Computed values

SrZnC2O6 (R-3)
functional: hybrid DFT (HSE06)
Debye temperature (elastic): 426.5 K

Au5Pt3 (P4/mmm)
functional: DFT (PBEsol)
density of states within about 0.2 eV of the Fermi energy: 0.518 states/eV per atom
polycrystalline shear modulus in the Voigt-Reuss-Hill approximation: 39.14 GPa
Young's modulus (Voigt–Reuss–Hill average): 110.7 GPa
elastic stiffness c11: 275.0 GPa
elastic stiffness c12: 172.4 GPa
elastic stiffness c13: 196.5 GPa

Li2PbGeTe4 (I-42m)
functional: vdW-DF3-opt2
theoretical E_gap: 0.29 eV

RbNa2P (Pmmn)
functional: DFT (r2SCAN)
lowest Γ-point phonon frequency excluding acoustic modes (imaginary reported as negative): 51.51 1/cm

BeZn2SeTeS (Cm)
functional: PET-OMat-S (machine-learned potential)
heat of formation: -0.63 eV per atom

YAlO2S (P4mm)
functional: PET-OMAD-S (machine-learned potential)
cell volume per atom: 14.4 Å3/atom

Ge2Bi2STe4 (R3m)
functional: mBEEF
reciprocal of the direction-averaged inverse hole effective mass: 1.244 m_0

YGaO2Te (P4mm)
functional: hybrid DFT (HSE06)
polycrystalline shear modulus in the Voigt-Reuss-Hill approximation: 49.35 GPa
Young's modulus (Voigt–Reuss–Hill average): 127.0 GPa
elastic stiffness c11: 176.6 GPa
elastic stiffness c12: 84.63 GPa
elastic stiffness c13: 49.72 GPa
elastic stiffness c33: 174.5 GPa